{"compound": "LiTlC", "space_group": "F-43m", "method": "PET-OMat-S (machine-learned potential)", "formation energy [eV per atom]": 0.77}
{"compound": "RhPdZnIn", "space_group": "#35", "method": "HSEsol", "volume [Å³ per atom]": 14.9}
{"compound": "HfTiSn2C4", "space_group": "P3m1", "system": "-1% biaxial strain in the (11-20) plane", "method": "DD-RSH-CAM+SOC", "calculated smallest direct gap [eV]": 2.037}
{"compound": "ordered Ga₀.₂Al₀.₈P", "space_group": "#82", "system": "-0.5% biaxial strain in the (110) plane", "method": "DD-PBE0", "calculated band gap [eV]": 2.26}